Calculated properties

Calculations on Be1 Mn1 Te2 [Cm] with DFT (r2SCAN) (remark: not the ground state; doubtful: the cell and its end members may not have kept one structure) yield an energy of mixing from BeTe and MnTe in the F-43m structure of 27.37 meV/atom.